Computed values

fcc Ir Σ7 (321)[$\bar{1}$11] symmetrical tilt boundary containing Co (solute concentration at the boundary of 1 atom/0.83 nm²) was studied in DFT-r2SCAN (remark: this method missed its lab check), where its E$_{seg}$ at the most favorable segregation site, relative to a substitutional site in bulk Ir (negative if bound) equals -0.06 eV.